DFT results

## Ti₃Rh₅–AlN(0001) interface
r²SCAN results
specific interfacial energy: 2.30 J m⁻²

## Nb₄N₅–BAs(110) interface
r²SCAN results
specific interfacial energy: 1.87 J m⁻²

## NbAl₃–ZnO(0001) interface
r²SCAN results
specific interfacial energy: -2.74 J m⁻²

## TaIr–AlAs(001) interface
r²SCAN results
specific interfacial energy: 1.30 J m⁻²

## ZrC–c-BN(001) interface
r²SCAN results
specific interfacial energy: 4.40 J m⁻²

## Cu–AlN(101̄0) interface
r²SCAN results
specific interfacial energy: 2.40 J m⁻²

## PtSn2 on diamond(001)
r²SCAN results
specific interfacial energy: 4.33 J m⁻²

## WSi₂–Si(100) interface, with segregated Sc
r²SCAN results
specific interfacial energy: 1.38 J m⁻²